Simulation summary

* bare W(110), reaction MoCl5 → MoCl4* + Cl* at a full inhibitor layer of trimethoxy(propyl)silane (bound by Si(nPr)(OMe)3 → SiC5H13O2* + CH2O* + ½ H2; 2.0 per nm²), 1.48 nm² cell: r2SCAN+rVV10 (remark: not checked against measurements; the reference layer relaxed to a lower form) reaction energy (from the separated reactants to the adsorbed products) -2.20 eV
* adsorbate layer of CHC on Mo₅Si₃(110) with Si termination, 1.01 nm² cell: rev-vdW-DF2 (remark: the surface itself rearranges) work function (7.0 per nm²) 3.94 eV, mean Bader charge per adsorbate (7.0 per nm²) -1.46 e, work function (8.0 per nm²) 3.76 eV, mean Bader charge per adsorbate (8.0 per nm²) -1.38 e, work function (9.0 per nm²) 3.62 eV, mean Bader charge per adsorbate (9.0 per nm²) -1.18 e
* C₆H₆_ad + O_ad → cyclo[CCHCHCHCHCH]_ad + OH_ad on Rh(111): rev-vdW-DF2 C-H distance in the transition state (breaking bond) 1.45 Å, H-O distance in the transition state (forming bond) 1.25 Å, magnitude of the transition state's imaginary frequency (rigid slab) 1663 cm-1, net Bader charge on the adsorbate in the transition state -0.80 e, zero-point correction to the forward barrier -0.16 eV
* cubic nickel monoaluminide in Pm3̄m, Co_Ni: PBEsol (remark: it's magnetic in only some functionals) local magnetic moment of the Co defect atom along the cell's 0.00 μB